Simulation summary

DD-PBE0 on HSE06 geometries predicts that Cu$_{\mathrm{Ga}}$ in GaN (gallium mononitride) (charge -1, spin 1/2, about Cs symmetry, nucleus: Ga with 4 N at 1.92 to 1.96 Å, 3.17 Å from the atom with the most spin, mean of 3 alike) has a quadrupole coupling eQVzz/h of ⁶⁹Ga of -10.6 MHz and a net spin on the atom (in its Voronoi cell) of 0.004 electrons.